Calculations on Rb3KIn4Sb4H4 [R3m] with r²SCAN yield an alloy formation enthalpy from the R3m parent compounds KInSbH and RbInSbH of 0.355 meV per atom.